DFT results

At the r2SCAN+rVV10 level, sulvanite (Cu3VS4) (remark: without LO-TO splitting) shows a top optical phonon of 451 cm-1.
According to r2SCAN meta-GGA, MgBe4S5 (Cmc21) (remark: without LO-TO splitting) has a top optical phonon of 596 cm-1.
According to r2SCAN+rVV10, LiPbInSe3 (Cmcm) (remark: without LO-TO splitting) has a top optical phonon of 378 cm-1.
At the r2SCAN+rVV10 level, NaSrAs (P-62m) (remark: without LO-TO splitting) shows a top optical phonon of 219 cm-1.
According to r2SCAN meta-GGA, Ca2MgAsN (Ima2) (remark: without LO-TO splitting) has a top optical phonon of 483 cm-1.
At the r2SCAN+rVV10 level, CdBrF (P4/nmm) (remark: without LO-TO splitting) shows a top optical phonon of 369 cm-1.
According to r2SCAN meta-GGA, LiIr(SO4)2 (C2/m) (remark: without LO-TO splitting) has a top optical phonon of 1322 cm-1.
According to r2SCAN+rVV10, MgIn2Te4 (I-4) (remark: without LO-TO splitting) has a top optical phonon of 262 cm-1.
At the HSE06 hybrid DFT level, PbBiHg2F7 (P1) (remark: without LO-TO splitting) shows a top optical phonon of 441 cm-1.
According to r2SCAN meta-GGA, Y2BeO4 (Pnma) (remark: without LO-TO splitting) has a top optical phonon of 1082 cm-1.
At the r2SCAN meta-GGA level, BaCaSi (Pnma) (remark: without LO-TO splitting) shows a top optical phonon of 229 cm-1.
At the r2SCAN meta-GGA level, Sc2WO6 (P212121) (remark: without LO-TO splitting) shows a top optical phonon of 845 cm-1.
According to r2SCAN+rVV10, Ra2SrCl6 (P-62m) (remark: without LO-TO splitting) has a top optical phonon of 230 cm-1.
At the HSE06 hybrid DFT level, Li4ScTeBr5 (C2/m) (remark: without LO-TO splitting) shows a top optical phonon of 311 cm-1.
At the r2SCAN meta-GGA level, NaOH·H2O (Cc) (remark: without LO-TO splitting) shows a top optical phonon of 3762 cm-1.
According to r2SCAN+rVV10, KPF6 (R-3) (remark: without LO-TO splitting) has a top optical phonon of 807 cm-1.
At the r2SCAN meta-GGA level, olivine-type Mg2SiS4 (remark: without LO-TO splitting) shows a top optical phonon of 565 cm-1.
At the HSE06 hybrid DFT level, Li2CuAlSb2 (P-4m2) (remark: without LO-TO splitting) shows a top optical phonon of 345 cm-1.
At the HSE06 hybrid DFT level, LiMoO3F (C2/m) (remark: without LO-TO splitting) shows a top optical phonon of 1056 cm-1.
According to HSE06+D3, SbTeI (R3m) (remark: without LO-TO splitting) has a top optical phonon of 194 cm-1.
At the r2SCAN meta-GGA level, TaSbO4 (Cc) (remark: without LO-TO splitting) shows a top optical phonon of 930 cm-1.
At the r2SCAN+rVV10 level, SiOSe (Cmc21) (remark: without LO-TO splitting) shows a top optical phonon of 1096 cm-1.
At the r2SCAN meta-GGA level, La2NCl3 (Ibam) (remark: without LO-TO splitting) shows a top optical phonon of 559 cm-1.
At the r2SCAN+rVV10 level, K2NiAs2 (Cmcm) (remark: without LO-TO splitting) shows a top optical phonon of 334 cm-1.
At the r2SCAN meta-GGA level, InOBr (Pmmn) (remark: without LO-TO splitting) shows a top optical phonon of 619 cm-1.
According to r2SCAN meta-GGA, RbSrBeF5 (P3m1) (remark: without LO-TO splitting) has a top optical phonon of 911 cm-1.
At the r2SCAN meta-GGA level, Sc5Ga3O12 (Ia-3d) (remark: without LO-TO splitting) shows a top optical phonon of 773 cm-1.
According to r2SCAN meta-GGA, Ag5PS4Cl2 (Amm2) (remark: without LO-TO splitting) has a top optical phonon of 510 cm-1.
At the r2SCAN meta-GGA level, Na2Sn2O3 (C2) (remark: without LO-TO splitting) shows a top optical phonon of 635 cm-1.
According to r2SCAN+rVV10, PdSnS (P213) (remark: without LO-TO splitting) has a top optical phonon of 297 cm-1.
At the r2SCAN meta-GGA level, Ba(ClO4)2 (Fddd) (remark: without LO-TO splitting) shows a top optical phonon of 1177 cm-1.
According to r2SCAN meta-GGA, ScPO4·2H2O (P21/c) (remark: without LO-TO splitting) has a top optical phonon of 3555 cm-1.